DFT results

## Ge, (001)-oriented surface, 10.0 Å film, hydrogen-capped
PBE+D3(BJ) results
remark: doubtful: it includes the strain energy of another functional's geometry
E_surf with the bulk solid and H2 molecules as reference states: 0.784 J/m²

## hexagonal diamond Si (space group P63/mmc), (10-10)-oriented surface, 16.6 Å film, hydrogen-capped
PET-OMat-S (machine-learned potential) results
E_surf with the bulk solid and H2 molecules as reference states: 0.081 J/m²

## wurtzite Si0.5Ge0.5, (10-10)-oriented surface, 10.1 Å film, hydrogen-capped
r2SCAN results
E_surf with the bulk solid and H2 molecules as reference states: 0.219 J/m²

## 4H-SiC, (10-10)-oriented surface, 5.4 Å film, hydrogen-capped
PET-MAD-S 1.6+D3(BJ) (machine-learned potential) results
E_surf with the bulk solid and H2 molecules as reference states: 0.282 J/m²